Calculated properties

| crystal | symmetry | theory | result |
|---|---|---|---|
| orthorhombic CaIrZnAl | Amm2, #38 | r²SCAN | volume-normalized absorption cross section of a small nanosphere in water (400–700 nm) 19 μm²/μm³; volume-normalized absorption cross section of a small nanosphere in water (700–1350 nm) 5.9 μm²/μm³ |
| ScPt3 | P63/mmc | r²SCAN | interband part of Im ε(ω) at a photon energy of 0.5 eV 80; interband part of Im ε(ω) at a photon energy of 0.75 eV 42; interband part of Im ε(ω) at a photon energy of 1 eV 35; interband part of Im ε(ω) at a photon energy of 1.25 eV 23; interband part of Im ε(ω) at a photon energy of 1.5 eV 19; interband part of Im ε(ω) at a photon energy of 2 eV 23 |
| SrCa5Po6 | C2/m | r2SCAN+rVV10 | heat of formation -1.65 eV/atom |
| orthorhombic Nb2Pd8As | Immm, #71 | r²SCAN | As quadrupolar coupling magnitude 96.4 MHz; highest nuclear quadrupole resonance frequency of arsenic 49.2 MHz |